{"formula": "CaF2(111) on a Li2O(111) substrate", "xc": "r2SCAN+rVV10 with HSE06 band edges", "valence band lineup (CaF2 measured from Li2O) [eV]": -4.93, "conduction band lineup (CaF2 measured from Li2O) [eV]": -2.10}
{"formula": "P63mc CdBr2(0001) [4H polytype] on F-43m BeTe(110), fit 3", "xc": "r2SCAN+rVV10 with HSE06 band edges", "valence band lineup (CdBr2 measured from BeTe) [eV]": -2.39, "conduction band lineup (CdBr2 measured from BeTe) [eV]": -0.882}
{"formula": "LiBr(100) on a Cu2ZnSnS4(001) substrate, coincidence cell 2", "xc": "r2SCAN+rVV10 with HSE06 band edges", "valence band lineup (LiBr measured from Cu2ZnSnS4) [eV]": -2.39, "conduction band lineup (LiBr measured from Cu2ZnSnS4) [eV]": 2.41}
{"formula": "F-43m GaAs(110) on Pa-3 MgTe2(110)", "xc": "r2SCAN+rVV10 with HSE06 band edges", "valence band lineup (GaAs measured from MgTe2) [eV]": 0.742, "conduction band lineup (GaAs measured from MgTe2) [eV]": 0.305}
{"formula": "KF(100) on a LiCoO2(0001) substrate, coincidence cell 2", "xc": "r2SCAN+rVV10 with HSE06 band edges", "valence band lineup (KF measured from LiCoO2) [eV]": -3.46, "conduction band lineup (KF measured from LiCoO2) [eV]": 0.684}
{"formula": "Fm-3m CaS(100) on P-421m BaS3(100)", "xc": "r2SCAN+rVV10 with HSE06 band edges", "valence band lineup (CaS measured from BaS3) [eV]": -0.137, "conduction band lineup (CaS measured from BaS3) [eV]": 0.807}
{"formula": "NaF(100) on an AgGaS2(110) substrate", "xc": "r2SCAN+rVV10 with HSE06 band edges", "valence band lineup (NaF measured from AgGaS2) [eV]": -3.48, "conduction band lineup (NaF measured from AgGaS2) [eV]": 3.09}
{"formula": "hexagonal BN(0001) on a CeO2(111) substrate, coincidence cell 2", "xc": "r2SCAN+rVV10 with HSE06 band edges", "valence band lineup (BN measured from CeO2) [eV]": 0.859, "conduction band lineup (BN measured from CeO2) [eV]": 2.90}
{"formula": "Fm-3m CaF2(110) on F-43m CdTe(110)", "xc": "r2SCAN+rVV10 with HSE06 band edges", "valence band lineup (CaF2 measured from CdTe) [eV]": -4.54, "conduction band lineup (CaF2 measured from CdTe) [eV]": 3.66}
{"formula": "Fm-3m MgS(100) on F-43m CuCl(100), fit 2", "xc": "r2SCAN+rVV10 with HSE06 band edges", "valence band lineup (MgS measured from CuCl) [eV]": -0.429, "conduction band lineup (MgS measured from CuCl) [eV]": 1.04}
{"formula": "TiO2(100) (P42/mnm) on an As2SO6(001) substrate", "xc": "r2SCAN+rVV10 with HSE06 band edges", "valence band lineup (TiO2 measured from As2SO6) [eV]": 0.282, "conduction band lineup (TiO2 measured from As2SO6) [eV]": -2.06}
{"formula": "NaTlO2(10-14) on an orthorhombic BaTiO3(010) substrate", "xc": "r2SCAN+rVV10 with HSE06 band edges", "valence band lineup (NaTlO2 measured from BaTiO3) [eV]": -0.457, "conduction band lineup (NaTlO2 measured from BaTiO3) [eV]": -2.15}
{"formula": "InSe(0001) (P63/mmc) on a BaI2(001) substrate", "xc": "r2SCAN+rVV10 with HSE06 band edges", "valence band lineup (InSe measured from BaI2) [eV]": 0.0857, "conduction band lineup (InSe measured from BaI2) [eV]": -2.69}
{"formula": "cubic ZnS(110) on an AlInN2(100) [wurtzite (11-20)] substrate", "xc": "r2SCAN+rVV10 with HSE06 band edges", "valence band lineup (ZnS measured from AlInN2) [eV]": 0.101, "conduction band lineup (ZnS measured from AlInN2) [eV]": 0.990}
{"formula": "AlSb(110) on a LuNiSb(110) substrate", "xc": "r2SCAN+rVV10 with HSE06 band edges", "valence band lineup (AlSb measured from LuNiSb) [eV]": -1.02, "conduction band lineup (AlSb measured from LuNiSb) [eV]": 0.192}
{"formula": "Ba2OTe(001) on a RbO(011) substrate", "xc": "r2SCAN+rVV10 with HSE06 band edges", "valence band lineup (Ba2OTe measured from RbO) [eV]": -1.24, "conduction band lineup (Ba2OTe measured from RbO) [eV]": -2.32}
{"formula": "BeO(11-20) on a CdCN2(11-20) substrate", "xc": "r2SCAN+rVV10 with HSE06 band edges", "valence band lineup (BeO measured from CdCN2) [eV]": -2.54, "conduction band lineup (BeO measured from CdCN2) [eV]": 3.46}
{"formula": "F-43m CdS(100) on P63/mmc YCuO2(11-20)", "xc": "r2SCAN+rVV10 with HSE06 band edges", "valence band lineup (CdS measured from YCuO2) [eV]": 0.0343, "conduction band lineup (CdS measured from YCuO2) [eV]": -1.78}
{"formula": "PtS2(0001) on a cubic HfO2(111) substrate, coincidence cell 2", "xc": "r2SCAN+rVV10 with HSE06 band edges", "valence band lineup (PtS2 measured from HfO2) [eV]": 1.99, "conduction band lineup (PtS2 measured from HfO2) [eV]": -2.24}
{"formula": "tetragonal GeO2(100) on a MoSe2(0001) substrate", "xc": "r2SCAN+rVV10 with HSE06 band edges", "valence band lineup (GeO2 measured from MoSe2) [eV]": -3.78, "conduction band lineup (GeO2 measured from MoSe2) [eV]": -1.43}
{"formula": "CaO(100) on a c-BN(110) substrate", "xc": "r2SCAN+rVV10 with HSE06 band edges", "valence band lineup (CaO measured from BN) [eV]": 2.60, "conduction band lineup (CaO measured from BN) [eV]": 2.12}
{"formula": "NaBr(110) on a Na2HgO2(001) substrate, coincidence cell 3", "xc": "r2SCAN+rVV10 with HSE06 band edges", "valence band lineup (NaBr measured from Na2HgO2) [eV]": -1.14, "conduction band lineup (NaBr measured from Na2HgO2) [eV]": 1.41}
{"formula": "cubic LaAlO3(110) on a NbRuSb(110) substrate", "xc": "r2SCAN+rVV10 with HSE06 band edges", "valence band lineup (LaAlO3 measured from NbRuSb) [eV]": -3.25, "conduction band lineup (LaAlO3 measured from NbRuSb) [eV]": 0.628}
{"formula": "MgF2(110) on a CdGeAs2(101) substrate", "xc": "r2SCAN+rVV10 with HSE06 band edges", "valence band lineup (MgF2 measured from CdGeAs2) [eV]": -6.68, "conduction band lineup (MgF2 measured from CdGeAs2) [eV]": 2.50}